Calculated properties

Sn4InTl3Ti4 (No. 8); DFT (PBEsol) (remark: doubtful: the cell and its end members may not have kept one structure); excess enthalpy over a mechanical mixture of Cmcm TiInSn and Cmcm TiTlSn 46.29 meV atom⁻¹